Computed values

amorphous GeSe2, reaction Se-Se + HCl → Se-Cl + H-Se of one molecule with one Se-Se bond, at one 2.44 Å bond picked as typical, with the attacked Se bonded to 1 Ge and 1 Se, and the leaving Se to 1 Ge and 1 Se at an angle of 93° to the bond, in the product by r2SCAN+rVV10 (remark: a learned potential made the glass) → Bader charge of the attacked Se 0.00 e, Bader charge of the leaving Se -0.16 e, Bader charge of the molecule's Cl -0.41 e, Bader charge of the transferred H -0.04 e